First-principles data

We ran r2SCAN with HSE06 band edges on O(i) in BaSr4Au2O8 [I4/mmm] and found that its no. of unpaired e⁻ (charge 0) is 0.00, its no. of unpaired e⁻ (charge -1) is 1 and its no. of unpaired e⁻ (charge -2) is 0.00. When Ga(Ag) in Ag2GaAlS4 [I-4] (Wyck. 2a, frac. coords. 0 0 0) is calculated with r2SCAN with HSE06 band edges (remark: further charges may be stable), the no. of unpaired e⁻ (charge +2) is 0.00, the no. of unpaired e⁻ (charge +1) is 1 and the no. of unpaired e⁻ (charge 0) is 0.00. When W on Nb's site in Ca2LaNbO6 [R3] is calculated with r2SCAN with HSE06 band edges, the no. of unpaired e⁻ (charge +1) is 0.00, the no. of unpaired e⁻ (charge 0) is 1, the no. of unpaired e⁻ (charge -1) is 2 and the no. of unpaired e⁻ (charge -2) is 3. When Zr(Ge) in α-GeTe is calculated with r2SCAN+rVV10 with HSE06 band edges (remark: further charges may be stable), the no. of unpaired e⁻ (charge +2) is 0.00 and the no. of unpaired e⁻ (charge +1) is 1. When Zr(Y) in YZnPO [R-3m] is calculated with r2SCAN with HSE06 band edges, the no. of unpaired e⁻ (charge +1) is 0.00, the no. of unpaired e⁻ (charge 0) is 1 and the no. of unpaired e⁻ (charge -1) is 0.00. We ran r2SCAN with HSE06 band edges on Li(i) in hexagonal tungsten bronze-type AlF3 and found that its no. of unpaired e⁻ (charge +1) is 0.00 and its no. of unpaired e⁻ (charge 0) is 1. When Al(Sn) in BaSnSi3O9 [P-6c2] is calculated with r2SCAN with HSE06 band edges (remark: further charges may be stable), the no. of unpaired e⁻ (charge 0) is 1 and the no. of unpaired e⁻ (charge -1) is 0.00. When C(P) in Mg2Si2AsP3 [C2] (Wyckoff position 2b at (0, 0.72, 0.5)) is calculated with r2SCAN with HSE06 band edges, the no. of unpaired e⁻ (charge 0) is 1 and the no. of unpaired e⁻ (charge -1) is 0.00. We ran r2SCAN+rVV10 with HSE06 band edges on As(Ga) in CuAu-I-type Ga2SbAs (remark: further charges may be stable) and found that its no. of unpaired e⁻ (charge +1) is 1 and its no. of unpaired e⁻ (charge 0) is 0.00. We ran r2SCAN+rVV10 with HSE06 band edges on Se(Te) in pyrite-type MgTe2 and found that its no. of unpaired e⁻ (charge 0) is 0.00 and its no. of unpaired e⁻ (charge -1) is 1. We ran r2SCAN+rVV10 with HSE06 band edges on N(S) in AuAsS [Pca21] and found that its no. of unpaired e⁻ (charge 0) is 1 and its no. of unpaired e⁻ (charge -1) is 0.00. When Bi on C's site in C [Fd-3m] is calculated with r2SCAN with HSE06 band edges, the no. of unpaired e⁻ (charge +1) is 0.00, the no. of unpaired e⁻ (charge 0) is 1 and the no. of unpaired e⁻ (charge -1) is 0.00. We ran r2SCAN with HSE06 band edges on V(S) in CuInSiS4 [I-4] and found that its no. of unpaired e⁻ (charge +2) is 0.00, its no. of unpaired e⁻ (charge 0) is 0.00 and its no. of unpaired e⁻ (charge -1) is 1. When Be(B) in Al4B6O15 [R3] (Wyckoff position 9b at (0.18, 0.04, 0.31)) is calculated with r2SCAN with HSE06 band edges (remark: further charges may be stable), the no. of unpaired e⁻ (charge 0) is 1 and the no. of unpaired e⁻ (charge -1) is 0.00. When Cl(O) in Lu2ZrO5 [Cmcm] (8f lattice site located at 0, 0.05, 0.62) is calculated with r2SCAN with HSE06 band edges, the no. of unpaired e⁻ (charge +1) is 0.00, the no. of unpaired e⁻ (charge 0) is 1 and the no. of unpaired e⁻ (charge -1) is 0.00. We ran r2SCAN with HSE06 band edges on O(P) in Ca4GeP4 [P42/nmc] and found that its no. of unpaired e⁻ (charge +1) is 0.00, its no. of unpaired e⁻ (charge 0) is 1 and its no. of unpaired e⁻ (charge -1) is 0.00. We ran r2SCAN+rVV10 with HSE06 band edges on Li(Sr) in SrCa3Te4 [Cmmm] (remark: further charges may be stable) and found that its no. of unpaired e⁻ (charge 0) is 1 and its no. of unpaired e⁻ (charge -1) is 0.00. When V(Sr) in Sr5Mo2N7 [P-1] (Wyckoff 2i, at 0.1 0.21 0.42 in direct coordinates) is calculated with r2SCAN with HSE06 band edges (remark: further charges may be stable), the no. of unpaired e⁻ (charge -1) is 1 and the no. of unpaired e⁻ (charge -2) is 0.00. When F(O) in Sr3MoO6 [P21/c] (Wyck. 4e, frac. coords [0.4, 0.24, 0.06]) is calculated with r2SCAN with HSE06 band edges (remark: further charges may be stable), the no. of unpaired e⁻ (charge +1) is 0.00 and the no. of unpaired e⁻ (charge 0) is 1. We ran r2SCAN with HSE06 band edges on Al(i) in monoclinic AlNbO4 and found that its no. of unpaired e⁻ (charge +3) is 0.00, its no. of unpaired e⁻ (charge +2) is 1, its no. of unpaired e⁻ (charge +1) is 0.00 and its no. of unpaired e⁻ (charge 0) is 1. When Zn vacancy in Mg2HgZnS4 [I-42m] is calculated with r2SCAN with HSE06 band edges (remark: further charges may be stable), the no. of unpaired e⁻ (charge +2) is 0.00, the no. of unpaired e⁻ (charge 0) is 0.00, the no. of unpaired e⁻ (charge -1) is 1 and the no. of unpaired e⁻ (charge -2) is 0.00. When Zr(Y) in Ba2YAlSe5 [P-1] is calculated with r2SCAN+rVV10 with HSE06 band edges (remark: further charges may be stable), the no. of unpaired e⁻ (charge +1) is 0.00 and the no. of unpaired e⁻ (charge 0) is 1. When O(i) in Li2GeO3 [Cmc21] is calculated with r2SCAN with HSE06 band edges, the no. of unpaired e⁻ (charge +2) is 0.00, the no. of unpaired e⁻ (charge +1) is 1, the no. of unpaired e⁻ (charge 0) is 0.00, the no. of unpaired e⁻ (charge -1) is 1 and the no. of unpaired e⁻ (charge -2) is 0.00. We ran r2SCAN with HSE06 band edges on O(i) in Sr2GeO4 [P21/c] and found that its no. of unpaired e⁻ (charge +2) is 2, its no. of unpaired e⁻ (charge +1) is 1, its no. of unpaired e⁻ (charge 0) is 0.00, its no. of unpaired e⁻ (charge -1) is 1 and its no. of unpaired e⁻ (charge -2) is 0.00.